{"compound": "ZrS2Br2", "space_group": "C2/m", "system": "sheet, 2 layers", "method": "rVV10", "electron affinity (EA) [eV]": 4.75}
{"compound": "Ca2Pd9Sb4", "space_group": "P-3m1", "system": "neutral Pd self-interstitial, simulation box of 45 atoms", "method": "GGA-PBEsol", "density of electronic states g(E) within roughly 0.4 eV on either side of the Fermi level [states/eV per atom]": 0.477}
{"compound": "Hf4RhCu", "space_group": "P4/mmm", "system": "Ag-on-Cu substitution, 1 in every 4 substituted", "method": "r²SCAN", "density of electronic states g(E) within roughly 0.4 eV on either side of the Fermi level [states/eV per atom]": 0.616}
{"compound": "ordered Ga0.375Al0.625P", "space_group": "R3m", "system": "neutral Ga vacancy defect (site 1 of 3), vs. pure elements, 48 atoms/cell", "method": "r²SCAN", "defect formation energy [eV]": 5.08}
{"compound": "(10-10) BaTiBi3 surface", "space_group": "P63/mmc", "system": "6.5 Å slab", "method": "HSE", "remark": "doubtful: it includes the strain energy of another functional's geometry", "surface energy [J/m2]": 0.27}
{"compound": "ordered Al0.75Ga0.25SbO4", "space_group": "C2", "method": "r²SCAN", "mean interatomic distance between gallium and its 6 nearest neighbouring atoms [Å]": 1.992, "mean interatomic distance between aluminum and its 6 nearest neighbouring atoms [Å]": 1.934}
{"compound": "ordered La2Rh2In0.5Ga0.5", "space_group": "C2/m", "method": "GGA-PBEsol", "remark": "doubtful: the cell and its end members may not have kept one structure", "E_mix (ref. La2Rh2Ga and La2Rh2In, both Cmce) [meV atom⁻¹]": -0.214}
{"compound": "NbAuAl", "space_group": "I4mm", "system": "neutral Au vacancy defect, vs. pure elements, 27 atoms/cell", "method": "LDA", "remark": "doubtful: it includes the strain energy of another functional's geometry", "defect formation energy [eV]": 1.52}
{"compound": "(1 1 0) TaV2Ru surface", "space_group": "F-43m", "system": "8.6 Å slab", "method": "HSE", "density of electronic states g(E) within roughly 0.2 eV on either side of the Fermi level [states/eV per atom]": 0.684}
{"compound": "(1 0 0) Sr2CoPtO6 surface", "space_group": "I4/m", "system": "7.9 Å slab", "method": "GGA-PBEsol", "magnetic moment per atom [Bohr magnetons per atom]": 0.33}
{"compound": "(0 1 0) CdZn2Se3 surface", "space_group": "Cc", "system": "12.3 Å slab", "method": "Stillinger-Weber (force field)", "surface energy [J/m2]": 0.87}
{"compound": "Si", "space_group": "P21/m", "system": "(110) surface, 9.7 Å film, hydrogen-capped", "method": "WC", "calculated smallest direct gap [eV]": 1.397, "measured": "bulk Si (Fd-3m): smallest direct gap 3.4 eV (298 K, at Γ)"}
{"compound": "δ′-Ti2N", "space_group": "I41/amd", "system": "Si-on-Ti substitution, 2.78% Si-doped", "method": "TM", "density of electronic states g(E) within roughly 0.4 eV on either side of the Fermi level [states/eV per atom]": 0.485}
{"compound": "Pt5Al3", "space_group": "Pbam", "method": "TM", "density of electronic states g(E) within roughly 0.4 eV on either side of the Fermi level [states/eV per atom]": 0.292}
{"compound": "(1 0 1) BaCaAsF surface", "space_group": "P4/nmm", "system": "8.4 Å slab", "method": "TASK", "remark": "doubtful: the cells may differ in a second way, such as a distortion that only some of them made, so their differences needn't come from the stated change", "electron affinity (EA) [eV]": 0.37}
{"compound": "Ni6Cu5Al", "space_group": "Immm", "system": "Cd-on-Cu substitution (site 3 of 3), 1 in every 15 substituted", "method": "r2SCAN+SOC", "density of electronic states g(E) within roughly 0.4 eV on either side of the Fermi level [states/eV per atom]": 0.960}
{"compound": "ordered NbW2.5Mo2.5", "space_group": "C2/m", "system": "neutral W vacancy defect (next to 6 Mo and 2 W), vs. pure elements, 36 atoms/cell", "method": "PET-MAD-S 1.6 (machine-learned potential)", "defect formation energy [eV]": 3.55}
{"compound": "TaGe2", "space_group": "P3212", "system": "Co-on-Ge substitution, 1 in every 18 substituted", "method": "HSE", "density of electronic states g(E) within roughly 0.4 eV on either side of the Fermi level [states/eV per atom]": 0.236, "spin polarization near the Fermi level [%]": -1.66, "net μ_spin per cell [μB]": 1.891, "maximum local spin moment [μB]": 1.932}
{"compound": "Mg3TiRh4", "space_group": "R-3m", "system": "(10-10) surface, 6.3 Å film", "method": "mBEEF", "vacuum work function [eV]": 4.15}
{"compound": "NaSnGaF6", "space_group": "P312", "system": "neutral F self-interstitial, vs. pure elements, 27 atoms/cell", "method": "GGA-PBEsol", "defect formation energy [eV]": -1.07}
{"compound": "(1 1 0) TaPdZn2 surface", "space_group": "P4/mmm", "system": "6.1 Å slab", "method": "MS-PBEl", "remark": "doubtful: the k-mesh, or the interpolation on it, may be too coarse", "density of electronic states g(E) within roughly 0.2 eV on either side of the Fermi level [states/eV per atom]": 0.760}
{"compound": "Ag5ZnP", "space_group": "P4/mmm", "method": "BEEF-vdW", "atomic volume [Å^3/atom]": 18.6}
{"compound": "(0 0 1) CoSe2 surface", "space_group": "Fd-3m", "system": "11.9 Å slab", "method": "GGA-PBEsol", "calculated electronic band gap [eV]": 0.00, "measured": "bulk CoSe2 (phase not stated): band gap 0 eV (a metal, no gap)"}
{"compound": "HfZr3Al2C2", "space_group": "P3m1", "system": "N substituting for C (next to 6 Zr), 1 in 8", "method": "r²SCAN", "energy of substitution [eV]": -1.96}